Computed values

crystal; case; functional; remark; result
H-passivated Si(001)-(2×1); "reaction BCl3(g) + H* → BCl2* + HCl(g) (exchange with a surface group; the two bonds swap partners) at a surface Ge atom next to Si, 2.36 nm² simulation cell"; HSE06-D3(BJ)//r²SCAN+rVV10; not checked against measurements; "pre-reaction adsorption energy, negative when bound -0.35 eV; E_rxn (separated products vs. separated reactants) 0.39 eV; E_rxn with the gaseous product still adsorbed, relative to the separated reactants 0.19 eV; desorption energy of the gaseous product 0.20 eV"
α-cristobalite SiO2(101) with 4.9 single silanols per nm²; etch step (*O)3Si(OCH3) + HF(g) → (*O)2SiF(OCH3) + *OH (HF breaking the Si-O back bond), 1.63 nm² cell; RPBE//r²SCAN+rVV10; not checked against measurements; "initial-state adsorption energy Ead (negative for binding) -0.44 eV; ΔE (separated reactants → product) 0.90 eV; reaction energy from separated reactants to product at the most favorable site found -0.10 eV"
H-covered 4H-SiC(0001̄) with bilayer steps, apart from the reacting sites; "reaction AlCl3(g) → AlCl2* + Cl* (dissociative adsorption; AlCl2 goes to the C atom and Cl to the Si atom) at an atom of a step's edge and the lower terrace's nearest (bare Si and bare C), 2.62 nm² simulation cell"; HSE06-D3(BJ)//r²SCAN+rVV10; not checked against measurements; pre-reaction adsorption energy, negative when bound -4.01 eV
β-Si₃N₄(0001) surface with 6.0 NH₂/nm² and 6.0 NH/nm²; "reaction N-Si(SiCl3)Cl2* + NH3 → N-Si(SiCl3)Cl(NH2)* + HCl (co-reactant's ligand exchange; following N-H* + Si2Cl6 → N-Si(SiCl3)Cl2* + HCl; the grafted Si is bonded to one NH of the surface; SiCl3 = trichlorosilyl), 1.50 nm² simulation cell"; rev-vdW-DF2//r²SCAN+rVV10; not checked against measurements; "pre-reaction adsorption energy, negative when bound -0.50 eV; E_rxn (separated products vs. separated reactants) 0.39 eV; ΔE_rxn from the separated reactants to the separated products, at the most favourable site found 0.23 eV; E_rxn with the gaseous product still adsorbed, relative to the separated reactants 0.02 eV; desorption energy of the gaseous product 0.37 eV"
ZnF2(110); ligand transfer F* + TiCl4 → Cl* + TiFCl3, which hands Cl to a top Zn atom (originally bonded to 5 F), 1.65 nm² cell; RPBE//r²SCAN+rVV10; not checked against measurements; "binding energy of the reactant on the surface before reaction (negative if bound) 0.17 eV; reaction energy at infinite separation of both reactants and products -0.18 eV; energy change from the separated reactants to the products as adsorbed, desorption not included 1.60 eV; product desorption energy -1.78 eV"
otherwise H-terminated Si(110); reaction GeH3SiH3(g) → GeH2SiH3* + H* (dissociative adsorption) at two bonded surface atoms (bare Si and bare Si), computational cell spanning 1.25 nm^2; RPBE//r²SCAN+rVV10; not checked against measurements; "reactant Ead (negative for exothermic adsorption) 0.12 eV; product energy relative to the isolated reactants -1.70 eV"
clean (2×2)-reconstructed GaN(0001) with gallium adatoms; "reaction C3H8(g) → CH(CH3)2* + H* (dissociative adsorption; CH(CH3)2 goes to the Ga rest atom and H to the Ga adatom) at an adatom and the nearest rest atom (bare Ga and bare Ga), 1.05 nm² simulation cell"; RPBE//r²SCAN+rVV10; not checked against measurements; "pre-reaction adsorption energy, negative when bound 0.31 eV; reaction energy ΔE, separated reactants → product 0.79 eV"
amorphous InGaZnO₄ with a surface OH concentration of 6.9 per nm²; reaction O-H* + Ta(NtBu)(NEt2)3 → O-Ta(NtBu)(NEt2)2* + HNEt2 (first ligand exchange), 1.16 nm² simulation cell; HSE06-D3(BJ)//r²SCAN+rVV10; "not checked against measurements; one patch of a glass that a learned potential made"; "pre-reaction adsorption energy, negative when bound -1.68 eV; E_rxn (separated products vs. separated reactants) -1.77 eV; ΔE_rxn from the separated reactants to the separated products, at the most favourable site found -2.45 eV; E_rxn with the gaseous product still adsorbed, relative to the separated reactants -1.58 eV"
bare MgO(100); ligand transfer O* + CCl4 → O-CCl3* + Cl*, which hands Cl to a top Mg atom (originally bonded to 5 O), 1.41 nm² cell; r²SCAN+rVV10; not checked against measurements; binding energy of the reactant on the surface before reaction (negative if bound) -0.52 eV
HfO₂(1̄11) (monoclinic, fluorinated surface, 18.3 F/nm²); ligand transfer F* + HI → I* + HF, which hands I to a top Hf atom (originally bonded to 5 F and 3 O), in-plane supercell area: 1.31 nm2; ωB97M-V//r²SCAN+rVV10; "not checked against measurements; the starting site has a lower form; the surface is metastable, as it has a lower form"; "binding energy of the reactant on the surface before reaction (negative if bound) -0.41 eV; reaction energy at infinite separation of both reactants and products 0.60 eV; energy change from the separated reactants to the products as adsorbed, desorption not included 0.21 eV; product desorption energy 0.39 eV"
otherwise H-covered diamond(001)-2×1; "reaction C2H4(g) → C2H4* (addition to dangling bonds; one C atom bonds to the bare site) at a bare C atom, a neighbouring C bears H, 1.01 nm² cell"; ωB97M-V//r²SCAN+rVV10 with a CCSD(T) cluster correction; not checked against measurements; "pre-reaction adsorption energy, negative when bound -0.21 eV; reaction energy ΔE, separated reactants → product -1.16 eV"
clean Ge(001)-2x1; "reaction SiH3Cl(g) → SiH3* + Cl* (dissociative adsorption; the two halves go to facing atoms of two dimer rows) at whichever two nearby dimer atoms give the lowest path (bare Ge and bare Ge), 2.56 nm² simulation cell"; rev-vdW-DF2//r²SCAN+rVV10; not checked against measurements; "pre-reaction adsorption energy, negative when bound -0.40 eV; reaction energy ΔE, separated reactants → product -0.93 eV; reaction energy at the most stable site found, from separated reactants to product -1.20 eV"